Q: What does RPBE-D3//r²SCAN+rVV10 give for RuCp2 adsorbed on a free monolayer of MoS2, with one top S in 16 missing (undissociated, 0.72 molecules/nm²) (remark: not checked against measurements; the gap nearly closes, so it's sensitive to the cell and method)?
A: The adsorption energy (negative if bound) is -0.63 eV.

Task: estimate the rev-vdW-DF2//r²SCAN+rVV10 result for SiMe3Cl adsorbed on bare hexagonal La2O3(0001) (undissociated, 0.83 molecules/nm²) (remark: not checked against measurements; at best metastable, as a reacted form is lower in r2SCAN+rVV10).
Answer: adsorption energy (negative if bound) -0.45 eV

Q: What does RPBE-D3//r²SCAN+rVV10 give for SiHCl₃ on OH-terminated 4H-SiC(0001), all top-layer Si dangling bonds capped by OH (undissociated, 1.02 molecules/nm²) (remark: not checked against measurements; an idealized termination)?
A: The adsorption energy (negative if bound) is -0.33 eV.

Task: estimate the RPA@PBEsol//r²SCAN+rVV10 result for AlCl3 adsorbed on TiN(111), with a full layer of NH in the places of the next N (coverage 1.08 per nm², intact) (remark: not checked against measurements; an idealized termination; counts from the monomer, though the vapour can be largely dimers; a bond of the surface opens).
Answer: adsorption energy (negative if bound) -2.10 eV

Task: estimate the RPBE-D3//r²SCAN+rVV10 result for atomic F/GaSb(110), clean surface (surface concentration 0.63E14 cm-2) (remark: the same calculation in r2SCAN+rVV10 missed its lab check; a self-trapped state could be lower; the gap nearly closes, so it's sensitive to the cell and method).
Answer: adsorption energy (negative if bound) -3.94 eV and adsorption energy (against half a free F2 molecule) -2.96 eV

Task: estimate the r²SCAN+rVV10 result for H₂O precursor or reactant on an unpassivated monoclinic ZrO₂(001) surface (undissociated, 0.93 molecules/nm²) (remark: the surface is metastable, as it has a lower form; at best metastable, as a reacted form is lower in r2SCAN+rVV10).
Answer: adsorption energy (negative if bound) -1.54 eV

Task: estimate the RPBE-D3//r²SCAN+rVV10 result for adsorbed ZrF₄ on hydroxylated alpha-Al₂O₃(0001), 15.3 bridging OH/nm² (undissociated, 0.73 molecules/nm²) (remark: not checked against measurements).
Answer: adsorption energy (negative if bound) -1.75 eV

Task: estimate the rev-vdW-DF2 result for SF₆ adsorbate on the clean (110) surface of tungsten (undissociated, 0.88 molecules/nm²) (remark: the same calculation in r2SCAN+rVV10 missed its lab check; at best metastable, as a reacted form is lower in r2SCAN+rVV10).
Answer: adsorption energy (negative if bound) -0.20 eV